Simulation summary

crystal  symmetry  functional  theoretical energy gap [eV]
K3PuCl6  R-3  HSE  3.66